DFT results

* InPt (space group No. 194): DFT-PBEsol resistivity times mean free path, ρλ (in the basal plane) 10.43 10⁻¹⁶ Ω m², resistivity times mean free path, ρλ (along c) 19.88 10⁻¹⁶ Ω m²